Computed values

When MnRhPtAl [F-43m] is calculated with r2SCAN (remark: without LO-TO splitting), the highest Γ-point phonon frequency is 282 cm⁻¹.
We ran HSE06 on Pt7Ag [Fm-3m] (on the lattice of Pt7Ni) (remark: without LO-TO splitting) and found that its highest Γ-point phonon frequency is 233 cm⁻¹.
We ran PBEsol on hcp cadmium (-1.5% axial strain in the [11$\bar{2}$0] direction) (remark: without LO-TO splitting) and found that its highest Γ-point phonon frequency is 114 cm⁻¹.
We ran PBEsol on Ti$_2$TaAl$_9$ [Fmmm] (remark: without LO-TO splitting) and found that its highest Γ-point phonon frequency is 379 cm⁻¹.
We ran PET-MAD-S 1.6 (machine-learned potential) on ordered Ti$_2$Mo$_{0.5}$W$_{0.5}$C$_2$ [Pm] (ε$_{biax}$ = +1.5% in the (001) plane) (remark: without LO-TO splitting) and found that its highest Γ-point phonon frequency is 649 cm⁻¹.
When InAl3P2Sb2 [P-4m2] (on the lattice of InGa3P2Sb2) is calculated with PBEsol (remark: without LO-TO splitting), the highest Γ-point phonon frequency is 386 cm⁻¹.
We ran PBEsol on ordered TiPtAuIn$_{0.5}$Al$_{0.5}$ [P$\bar{4}$m2] (remark: without LO-TO splitting) and found that its highest Γ-point phonon frequency is 288 cm⁻¹.
We ran PET-OMAD-S (machine-learned potential) on PtNiAl$_2$ [Fm$\bar{3}$m] (remark: without LO-TO splitting) and found that its highest Γ-point phonon frequency is 317 cm⁻¹.